When diffusion of nickel atoms along the Σ9 coincidence-site-lattice symmetric tilt boundary (221)[1-10] in fcc silver is calculated with DFT-PBEsol (remark: the same calculation in r2SCAN missed its lab check; may depend on the cell's width), the ΔE(Ni_Ag–V_Ag) vs. the lowest-energy Ni configuration there is 0.53 eV.